{"formula": "second intermediate in the aqueous cleavage of the Si-H bond of Si-H at a corner of a ten-atom cage cut from silicon and capped with H, as on a (111) face (a cluster model of silicon) by OH⁻ with N(CH3)4⁺", "case": "3 further explicit waters, etchant at 1 mol/L, its parts already together, associative path; at this point: with the bond broken and a new group on the center", "xc": "ωB97M-V/SMD//B3LYP-D4", "intrinsic atomic orbital charge on the central Si [e]": 0.54, "intrinsic atomic orbital charge on the leaving H [e]": -0.48, "Si-O Wiberg bond order (new bond)": 0.78}
{"formula": "the third transition state in the aqueous cleavage of the Si-Si bond of SiH(OH)-SiH2 in the ring SiH(OH)(SiH2)4 (a cluster model of amorphous silicon) by OH⁻", "case": "3 further explicit waters, etchant at 1 mol/L, associative path; at this point: H transfer", "xc": "ωB97M-V/SMD//B3LYP-D4", "intrinsic atomic orbital charge on the central Si [e]": 1.23, "intrinsic atomic orbital charge on the leaving Si [e]": -0.09}
{"formula": "second intermediate in the aqueous cleavage of the Si-Si bond of Si(OH)3-Si(OH)3 (a cluster model of silicon) by HF2⁻", "case": "3 further explicit waters, etchant at 1 mol/L, associative path; at this point: with the bond broken and a new group on the center", "xc": "ωB97M-V/SMD//B3LYP-D4", "intrinsic atomic orbital charge on the central Si [e]": 1.98, "intrinsic atomic orbital charge on the leaving Si [e]": 0.94, "Si-F Wiberg bond order (new bond)": 0.61}
{"formula": "SiH3-GeH3 cluster model of SiGe at the third transition state of silicon–germanium bond scission by NH2O⁻ in water", "case": "3 further explicit waters, etchant at 1 mol/L, associative path; at this point: H transfer", "xc": "ωB97M-V/SMD//B3LYP-D4", "intrinsic atomic orbital charge on the central Si [e]": 1.02, "intrinsic atomic orbital charge on the leaving Ge [e]": -0.02}